Calculations on NaPaI4 (C2/m, No. 12) with HSE06 hybrid DFT yield a computed min. direct gap of 1.00 eV.
Calculations on Mg2Cu5Zn (P4/mmm, No. 123) with r2SCAN meta-GGA yield a copper 3d density of states at the Fermi energy per eV per copper atom of 0.074 and a zinc 3d density of states at the Fermi energy per eV per zinc atom of 0.007.